DFT results

Formula, Case, Theory, Remark, Result
O dangling bond with a single Al back neighbor near the interface of an amorphous Al2O3 film on monolayer MoS2, 0.3 Å into the amorphous Al2O3 from interface 2, r2SCAN+rVV10, one site in one model; a metastable level in HSE06; a nearby site is lower; a lower state of another sort isn't counted; includes a wider rearrangement of the stack; the carrier is trapped on other atoms nearby; not converged with the cell's size; the same calculation in HSE06 missed its lab check, 0/-1 transition energy above the valence-band top of single-layer MoS2 0.97 eV
Cl on S's site near the interface of amorphous HfO2 on monolayer MoS2, 1.3 Å into the monolayer MoS2 from interface 1, HISS, one site in one model; a metastable level in HSE06; includes a wider rearrangement of the stack; the same calculation in HSE06 missed its lab check, 0/-1 transition energy above the valence-band top of single-layer MoS2 2.12 eV
a Mo vacancy near the interface of h-BN on monolayer MoS2, "3.1 Å into the monolayer MoS2 from interface 2, at a site bonded to 6 S", r2SCAN+rVV10, one site in one model; one charge is only metastable; the carrier is trapped on other atoms nearby; not converged with the cell's size; a broken-symmetry spin state; the same calculation in HSE06 missed its lab check, +2/+1 transition energy above the valence-band top of single-layer MoS2 -0.21 eV
O dangling bond with a single Si back neighbor near the interface of an amorphous SiO2 film on monolayer MoS2, 0.5 Å into the amorphous SiO2 from interface 1, HISS, one site in one model; a metastable level in HSE06; includes a wider rearrangement of the stack; not converged with the cell's size; the same calculation in HSE06 missed its lab check, +1/0 transition energy above the valence-band top of single-layer MoS2 1.32 eV; 0/-1 transition energy above the valence-band top of single-layer MoS2 0.72 eV